Q: What does SevenNet-l3i5 (machine-learned potential) give for rhombohedral CaCuF$_6$ (R$\bar{3}$) (-0.8% biaxial strain in the (0001) plane) (remark: without LO-TO splitting)?
A: The maximum zone-center phonon frequency (no LO-TO splitting) is 482 cm-1.

Q: What does PET-OMat-S (machine-learned potential) give for orthorhombic Ta$_2$Co$_3$Al (Cmmm) (remark: without LO-TO splitting)?
A: The maximum zone-center phonon frequency (no LO-TO splitting) is 381 cm-1.

Q: What does r2SCAN give for HfNi4 (I4/m) (remark: without LO-TO splitting)?
A: The maximum zone-center phonon frequency (no LO-TO splitting) is 251 cm-1.

Q: What does rVV10 give for monoclinic Hf$_2$TiSe$_4$S$_2$ (C2/m) (remark: doubtful: differences from other cells or methods may come from unequal k-meshes, smearings or other settings; without LO-TO splitting)?
A: The maximum zone-center phonon frequency (no LO-TO splitting) is 302 cm-1.

Q: What does PBEsol give for ScTaO4 (I-4m2) (remark: without LO-TO splitting)?
A: The maximum zone-center phonon frequency (no LO-TO splitting) is 676 cm-1.

Task: estimate the PBEsol result for Cu2MgSnS2Se2 (C2) (remark: without LO-TO splitting).
Answer: maximum zone-center phonon frequency (no LO-TO splitting) 346 cm-1

Task: estimate the r²SCAN+D3(BJ) result for monoclinic Sn$_7$GeAs$_8$Se$_8$ (P2) (remark: without LO-TO splitting).
Answer: maximum zone-center phonon frequency (no LO-TO splitting) 287 cm-1

Task: estimate the LDA result for Sb2Se2Te (R-3m) (+1.5% shear strain between [11-20] and [0001]) (remark: without LO-TO splitting).
Answer: maximum zone-center phonon frequency (no LO-TO splitting) 191 cm-1

Q: What does PBEsol give for cubic NaLaOsH$_6$ (F$\bar{4}$3m) (remark: without LO-TO splitting)?
A: The maximum zone-center phonon frequency (no LO-TO splitting) is 1915 cm-1.

Q: What does r2SCAN give for Cu3AsTe2Se2 (C2) (+3% uniaxial strain along [001], other dimensions held) (remark: without LO-TO splitting)?
A: The maximum zone-center phonon frequency (no LO-TO splitting) is 198 cm-1.

Q: What does PBEsol give for Cs2TiCl6 (Fm-3m) (remark: without LO-TO splitting)?
A: The maximum zone-center phonon frequency (no LO-TO splitting) is 326 cm-1.

Task: estimate the MACE-MPA-0 (machine-learned potential) result for cubic TaAuZn$_2$ (Fm$\bar{3}$m) (remark: without LO-TO splitting).
Answer: maximum zone-center phonon frequency (no LO-TO splitting) 169 cm-1

Q: What does r2SCAN give for trigonal AlGa$_3$N$_2$As$_2$ (P3m1) (remark: without LO-TO splitting)?
A: The maximum zone-center phonon frequency (no LO-TO splitting) is 637 cm-1.

Task: estimate the r2SCAN result for rock salt hafnium nitride (+3.6% shear strain between [110] and [001]) (remark: without LO-TO splitting).
Answer: maximum zone-center phonon frequency (no LO-TO splitting) 496 cm-1

Q: What does SevenNet-0 (machine-learned potential) give for corundum-type vanadium(III) oxide (R$\bar{3}$c) (+2.4% uniaxial strain along [0001], other dimensions held) (remark: without LO-TO splitting)?
A: The maximum zone-center phonon frequency (no LO-TO splitting) is 598 cm-1.

Q: What does optB88-vdW give for AgYS2 (I41/amd) (remark: without LO-TO splitting)?
A: The maximum zone-center phonon frequency (no LO-TO splitting) is 286 cm-1.